DFT results

Task: estimate the DFT (PBEsol) result for a two-dimensional crystal of BiSbSe3 (isotropic in-plane strain of +2.4%) (remark: doubtful).
Answer: hole effective mass mh* harmonically averaged over directions 0.945 m0

Task: estimate the PBEsol+SOC result for Al4PAs3 (Amm2).
Answer: hole effective mass mh* harmonically averaged over directions 0.237 m0

Task: estimate the GFN1-xTB (tight binding) result for ordered Sn0.25Si0.75C (Amm2, no. 38) (-0.8% [100] uniaxial strain).
Answer: hole effective mass mh* harmonically averaged over directions 0.877 m0, E_strained − E_unstrained 0.843 meV/atom and uniaxial stress (tension positive) -2.886 GPa

Q: What does vdW-DF2 give for ordered Mg0.4Zn0.6O (R3m, no. 160) (pressure: 6 GPa)?
A: The hole effective mass mh* harmonically averaged over directions is 0.868 m0.

Q: What does r2SCAN meta-GGA give for Ba3ZrPb2O9 (P-3m1, no. 164) (lattice parameters set to Ba3ZrSn2O9 values) (remark: doubtful)?
A: The hole effective mass mh* harmonically averaged over directions is 0.732 m0.

Q: What does rev-vdW-DF2 give for CdSnO2 (P4mm, no. 99)?
A: The hole effective mass mh* harmonically averaged over directions is 0.670 m0.

Task: estimate the mBJ result for HfSnO4 (Pnc2) (remark: doubtful).
Answer: hole effective mass mh* harmonically averaged over directions 2.646 m0

Task: estimate the GFN1-xTB (tight binding) result for WMoS2Se2 (Cm) (-1.5% biaxial strain in the (100) plane) (remark: doubtful: it relaxed to a cell whose proportions differ from the given one's by over 8%).
Answer: hole effective mass mh* harmonically averaged over directions 0.973 m0, E_strained − E_unstrained 5.030 meV/atom and average in-plane stress (σxx + σyy)/2 (tensile > 0) -3.061 GPa

Task: estimate the vdW-DF-cx result for γ-MgH2 (Pbcn) (-2% biaxial strain in the (001) plane).
Answer: hole effective mass mh* harmonically averaged over directions 1.465 m0, E_strained − E_unstrained 2.563 meV/atom and average in-plane stress (σxx + σyy)/2 (tensile > 0) -2.090 GPa

Experimentally, unstrained ZnS (phase not stated) has a hole mass of 0.59 m_e.
Q: What does DFT (PBE) give for 8H-zinc sulfide (P63mc, no. 186) (under biaxial strain of -3% in the (0001) plane, other dimensions fixed)?
A: The hole effective mass mh* harmonically averaged over directions is 0.433 m0, the E_strained − E_unstrained is 22.23 meV/atom and the average in-plane stress (σxx + σyy)/2 (tensile > 0) is -5.849 GPa.

Q: What does DFT (PBE) give for YGa3O6 (R3, no. 146) (under biaxial strain of -2% in the (0001) plane) (remark: doubtful)?
A: The hole effective mass mh* harmonically averaged over directions is 2.741 m0.

Q: What does DFT (PBE) give for MgZnHfSe4 (C2/m, no. 12)?
A: The hole effective mass mh* harmonically averaged over directions is 0.367 m0.